First-principles data

Crystal	Symmetry	System	Method	Mean density of states in a window of roughly ±0.4 eV centred on EF [states/eV per atom]
Ti2MoSb	P4/mmm	Zr substituting for Ti, 1 in 16	AM05	0.736